Calculated properties

ωB97X-D3(BJ) predicts that gaseous ZrCl3(Me-amd)⁻ (doublet, anion of: trichloro(N,N'-dimethylacetamidinato)zirconium) has a largest Cl-Zr-N angle of 134 degrees and a N-Zr-N angle of 60 degrees.
ωB97X-D3(BJ) gives gaseous ZrCl4(NCMe)⁺ (doublet, cation of: (acetonitrile)tetrachlorozirconium) a largest Cl-Zr-N angle of 146 degrees.
ωB97X-D3(BJ) gives gaseous ZrCl4(NH3)⁻ (doublet, anion of: amminetetrachlorozirconium) a largest Cl-Zr-N angle of 171 degrees.
ωB97X-D3(BJ) predicts that gaseous ZrCl4(NH3)⁺ (doublet, cation of: amminetetrachlorozirconium) has a largest Cl-Zr-N angle of 145 degrees.